1. Rb2ZrS3 [Cmcm]: G0W0 from r2SCAN (with r2SCAN's spin-orbit coupling added) computed smallest direct gap from G0W0 with spin-orbit coupling 3.35 eV, computed ΔEg (direct minus fundamental, SOC-corrected G0W0) 0.00 eV
2. KPdSn [P21/m]: r2SCAN theoretical density 4.94 g/cm^3, energy relative to competing phases -27 meV atom⁻¹, cohesive energy 3.18 eV atom⁻¹, DOS at the Fermi level 0.21 per eV per atom
3. BaMg2Sb2 [P-3m1]: r2SCAN formation energy from the elements -0.97 eV atom⁻¹
4. Mo5Re3 [Im-3m]: PBEsol with the coupling to phonons electronic heat capacity coefficient γel 38.01 mJ/(mol K²)
5. RbB2F7 [Cm]: r2SCAN+rVV10 atomic volume 15.2 Å³/atom
6. CsGaSiO4 [Pna21]: r2SCAN total magnetic moment per atom 0.00 μB per atom
7. Hf6RuPb2 [P-62m]: PBEsol with the coupling to phonons electronic heat capacity coefficient γel 29.77 mJ/(mol K²)
8. A15 Nb3Ga: r2SCAN total magnetic moment per atom 0.00 μB per atom